Crystal & Symmetry & Method & Elastic stiffness constant C$_{46}$ [GPa] \\
\hline
TaCrO$_{4}$ & P2$_{1}$/c, no. 14 & r2SCAN+U & -51.7 \\